Crystal  Symmetry  Case  Functional  Remark  Base-10 logarithm of the solid solubility of fluorine at 100 °C in atoms per matrix atom  Base-10 logarithm of the solid solubility of fluorine at 400 °C in atoms per matrix atom  Base-10 logarithm of the solid solubility of fluorine at 800 °C in atoms per matrix atom
CNTi2  I41/amd  F at an interstitial site (F_i), F on the N site with the host atom pushed off it, p(HF) = p(H2) = 1 bar, assuming no compound formation  PBEsol on rescaled r2SCAN geometries  not checked against measurements; the lowest interstitial has a host atom off its site, which may take a high barrier to reach; in the undisturbed crystal it would dissolve less, bind to vacancies much more strongly and perhaps move faster  -53.2  -31.4  -21.2
CoSi2  Fm-3m  interstitial F, under 1 bar of F2, if no compound forms  PBEsol on rescaled r2SCAN geometries  not checked against measurements; beyond the dilute limit, so only a formal value  4.6  1.3  -0.1
Os  P63/mmc  F trapped at a vacancy, vacancies in equilibrium, under 1 bar of F2, if no compound forms  PBEsol on rescaled r2SCAN geometries  not checked against measurements  -48.3  -28.5  -19.3
W2C (tungsten hemicarbide)  P-31m  F at an interstitial site (F_i), at 1 bar F2, assuming no compound formation  r2SCAN  not checked against measurements  -3.4  -3.8  -3.9